{"compound": "isolated Bi adatom at the A-type step (square microfacet) of Ru(0001)", "method": "transition-state theory on PBEsol", "remark": "the same calculation in r2SCAN+rVV10 missed its lab check on barriers", "single-path hop rate of a step-attached adatom along the step foot at 25 °C [s⁻¹]": 20000, "single-path hop rate of a step-attached adatom along the step foot at 100 °C [s⁻¹]": 830000, "single-path hop rate of a step-attached adatom along the step foot at 250 °C [s⁻¹]": 5.7e+07, "single-path hop rate of a step-attached adatom along the step foot at 400 °C [s⁻¹]": 6e+08}
{"compound": "CHCHCHC* → CCHCHC* + H* on the Si-terminated (10-11) surface of hexagonal MoSi2", "method": "harmonic transition-state theory on r2SCAN+rVV10//rev-vdW-DF2", "remark": "the same calculation in rev-vdW-DF2 missed its lab check on barriers; the surface itself rearranges; a much lower path may exist", "log10 k_fwd (s⁻¹) at 200 °C": 4.0, "log10 k_fwd (s⁻¹) at 300 °C": 5.7, "log10 k_fwd (s⁻¹) at 400 °C": 6.9, "log10(k_rev/s⁻¹) at 300 °C, per site at unit coverages": 5.8}
{"compound": "one Ca atom on a free-standing InSe monolayer missing one Se atom from its upper face", "method": "HSE06+rVV10 on r2SCAN+rVV10 geometries", "remark": "the same calculation in r2SCAN+rVV10 missed its lab check; a lower state that displaces an atom of the sheet isn't counted", "E_bind at the most favourable binding site, free-atom reference, positive when bound [eV]": 2.98, "relative energy of the deepest site (zero: adatom on pristine sheet) [eV]": -1.85}
{"compound": "rearranged form of amorphous SiO2 with free OH, then modified (added HF: 5.5 per nm²)", "system": "recoil ejection of SiF2 from the surface, kick along the outward normal to the group SiF2 as a whole, which has 2 Si-O bonds to the surface and whose Si lies 2.10 Å below the highest atom, 1.45 nm² cell at 0 K", "method": "PBEsol on r2SCAN geometries", "remark": "not checked against measurements; a learned potential made the glass", "rigid separation energy of neutral SiF2 from the surface (no atoms relaxed) [eV]": 10.53}
{"compound": "initially bare amorphous HfO2, then with 10.0 HCl per nm² added", "system": "recoil ejection of HCl from the surface, kick along the outward normal to the group HCl as a whole, which has no covalent bonds to the surface and whose Cl lies 1.31 Å below the highest atom, 1.19 nm² cell at 0 K, one trajectory after a recoil of 0.4014 eV", "method": "r2SCAN molecular dynamics", "remark": "may be off, as the trajectory didn't conserve energy well; a learned potential made the glass", "force on the HCl group directed back towards the surface at 35.8 fs [eV/Å]": 0.17, "force on the HCl group directed back towards the surface at 74.8 fs [eV/Å]": 0.12, "force on the HCl group directed back towards the surface at 119.8 fs [eV/Å]": 0.10, "force on the HCl group directed back towards the surface at 169.3 fs [eV/Å]": 0.07, "force on the HCl group directed back towards the surface at 224.8 fs [eV/Å]": 0.06, "force on the HCl group directed back towards the surface at 286.3 fs [eV/Å]": 0.05}
{"compound": "the gas-phase ion-pair formation e⁻ + SbCl2(NiPr2) → SbCl(NiPr2)⁺ + Cl⁻ + e⁻", "method": "r2SCAN-D4//ωB97X-D3(BJ)", "remark": "not checked against measurements", "thermodynamic threshold energy at 0 K [eV]": 6.49}
{"compound": "formation of CH* and N* from HCN* on the Al/Co-terminated CoAl(110) slab with Al preadsorbed at an areal density of 14.3 nm⁻²", "system": "0.91 nm² cell", "method": "RPBE//rev-vdW-DF2", "forward activation barrier from the adsorbed reactant [eV]": 0.96, "transition-state energy relative to the gas-phase reactant [eV]": -0.03, "transition-state energy relative to that on the clean surface, both referenced to the gas phase [eV]": -0.17}
{"compound": "interstitial W in a-SiN:H with 20 at.% H", "system": "mean over cells' lowest sites", "method": "r2SCAN", "remark": "not checked against measurements; the glass is a bond-switching model", "(2+/+) CTL above the VBM [eV]": 0.63, "(+/0) CTL above the VBM [eV]": 1.58}